Simulation summary

Within DFT-LDA, HfTiSnS6 [R-3, rhombohedral] (R-3 order with 0% unlike pairs) (remark: doubtful: it includes the strain energy of another functional's geometry) is found to have an energy relative to the R3 ordering of 7.278 meV/atom.